DFT results

purple plague (Fm-3m, No. 225), point defect F(i), most stable site, F next to 2 Al, F taken from F2 gas by DFT (r2SCAN) (remark: not checked against measurements) -> solution energy without ZPE correction -1.99 eV, ZPE-corrected solution energy -1.97 eV
amorphous hydrogenated silicon carbonitride (a-SiCN:H) containing 21 at.% hydrogen (Si46N32C26H28 model), one Ar atom, at one cell's lowest site, centred 2.08 Å from the nearest atom of the undisturbed glass, closest contact Ar to H 2.59 Å by r2SCAN on r2SCAN+rVV10 geometries (remark: not checked against measurements; the glass is a bond-switching model; bonds of the glass change) -> solution energy (relative to the free gas, negative if bound) 0.09 eV
nickel (Fm-3m, No. 225), point defect Cl(i), ferromagnetic, most stable site, Cl next to 6 Ni, Cl taken from HCl with release of H2 by PBEsol on rescaled RPBE geometries (remark: not checked against measurements) -> solution energy without ZPE correction 5.27 eV, solution energy including RPBE zero-point energy 5.29 eV
OsAl (Pm-3m, No. 221), H at a vacancy trap on the Al sublattice, H next to 1 Os and 3 Al, one Os atom moved from its own site to a site of Al, including the vacancy's formation, H taken from H2 gas, removed Al referred to the pure element by r2SCAN+rVV10 on rescaled r2SCAN geometries (remark: not checked against measurements) -> solution energy without ZPE correction 2.96 eV, energy of solution corrected for zero-point vibrations using r2SCAN frequencies 3.03 eV